Compound; Space group; Method; Result
Ga3MnRh4; Pmmm; r2SCAN; "mean Bader basin volume (Mn) 10.1 Å³; mean Bader basin volume (Rh) 16.5 Å³; mean Bader basin volume (Ga) 10.9 Å³"
RuS8Ta3; Imm2; r²SCAN+rVV10; "mean Bader basin volume (Ru) 13.9 Å³; mean Bader basin volume (Ta) 12.3 Å³; mean Bader basin volume (S) 22.0 Å³"